First-principles data

Within AM05, SnSrAuAgCl$_{6}$ (R3) (remark: doubtful: it includes the strain energy of another functional's geometry) is found to have a mixing energy relative to Ag$_{2}$SrSnCl$_{6}$ and Au$_{2}$SrSnCl$_{6}$ in the R3 structure of -0.652 meV/atom.